First-principles data

We ran TASK on ordered Mg0.5Zn0.5GeO3 in R3 and found that its direction-averaged hole mass m_h (harmonic mean) is 2.097 m_0.